{"compound": "polar α-In2Se3-type monolayer In2Te3 covered with a monolayer of SnS2", "system": "2×2 on √3×√3 cells, rotated by 30°, the polar layer strained to fit, the polar layer's dipole away from SnS2, which lies on its sixfold side", "method": "HSE06-D3(BJ) on r2SCAN+rVV10 geometries", "remark": "not checked against measurements", "V(top vacuum) − V(bottom vacuum) [V]": -1.048}
{"compound": "amorphous HfO2 surface at a coverage of 6.7 F atoms per nm²", "system": "C atom (bonded to 3 H and N; one of 6 alike) of intact adsorbed HfCp(NMe2)3, coverage 0.84 per nm²", "method": "HSE06 ΔSCF on r2SCAN+rVV10 geometries", "remark": "not checked against measurements; one small patch, and a learned potential made the glass; the surface is metastable, as it has a lower form", "carbon 1s binding energy relative to that of C bonded to 3 H and one N in cyclopentadienyl tris(dimethylamino)hafnium vapour [eV]": 0.41}
{"compound": "[Ca(C2H5O7P2)(H2O)6]- in aqueous media", "system": "capped trigonal prismatic, singlet, ligand bound by 1 phosphoryl O, protonated at alcohol O and phosphoryl O; ligand, in any protonation state: 1-hydroxyethane-1,1-diphosphonate", "method": "B3LYP-D4/C-PCM with 12 explicit outer waters", "mean Ca–O_phosphoryl distance [Å]": 2.285, "average calcium–water bond length [Å]": 2.482, "n_HB donated to outer-shell waters": 10, "number of hydrogen bonds donated to the solute by outer-shell water molecules": 9}
{"compound": "α-cristobalite SiO2(101) slab with 4.9 single Si–OH groups per square nanometer of surface", "system": "reaction O-WF5* + H2S → O-WF4(SH)* + HF (co-reactant's ligand exchange; following O-H* + WF6 → O-WF5* + HF; the grafted W is bonded to one O of the surface), 1.63 nm² cell", "method": "transition-state theory on HSE06-D3(BJ)//r2SCAN+rVV10", "remark": "r2SCAN+rVV10 missed its lab check on barriers; a higher saddle may lie on the way", "base-10 log of the elementary-step rate constant, in s⁻¹, from the adsorbed initial state at 300 °C": 0.1, "base-10 log of the elementary-step rate constant, in s⁻¹, from the adsorbed initial state at 400 °C": 1.4}
{"compound": "rupture of the Si–N bond of Si(OH)F2-NHSiH3 (a molecular model of silicon nitride) by the HF2⁻ anion together with the NH4⁺ cation in water", "system": "3 further explicit waters, etchant at 1 mol/L, its parts already together, associative path", "method": "LC-ωPBE-D3(BJ)/SMD//B3LYP-D4", "remark": "this method missed its lab check; the change with temperature is unreliable; ωB97M-V's Si-N barriers are far below those from measured etch rates", "decadic logarithm of the Eyring–Polanyi rate per bond in s⁻¹ at 80 °C with the pre-formed etchant complex at 1 mol dm⁻³": 6.3}
{"compound": "H/Ge(111) at a coverage of one H on every top-layer Ge atom", "system": "etch step (*Ge)GeF3 + HF(g) + HF(g) → *GeH + GeF4(g) + HF(g) (HF breaking the last Ge-Ge back bond, with a second HF as the proton's relay; once the site has reacted with 2 HF), 1.25 nm² cell", "method": "HSE06-D3(BJ)//r2SCAN+rVV10", "remark": "r2SCAN+rVV10 missed its lab check on barriers; may include the relief of strain in an etched pit; other bonds change too", "reverse barrier from an intermediate [eV]": 0.93}
{"compound": "wurtzite AlN", "space_group": "P63mc", "system": "Zr on Al's site next to a vacancy of Al, charge -1, spin 1/2, about C1 symmetry, nucleus: Al with 4 N at 1.87 to 1.89 Å, 1.87 Å from the atom with the most spin", "method": "PBEsol on HSE06 geometries", "remark": "the isotropic part lacks core polarization", "²⁷Al isotropic hyperfine coupling constant [MHz]": -21.5, "²⁷Al anisotropic hyperfine constant b (A∥ = a + 2b) [MHz]": 1.16}
{"compound": "In vacancy with added H near the amorphous HfO2/amorphous In2O3 interface", "system": "0.8 Å into the amorphous In2O3 from interface 1", "method": "HSE", "remark": "one site in one model", "net magnetic moment (spin only) in charge state 0 [Bohr magnetons]": 0.00, "length of the shortest bond formed by the H atom, with O, charge state 0 [Å]": 0.985, "IAO atomic charge of H for the defect in charge state 0 [e]": 0.39}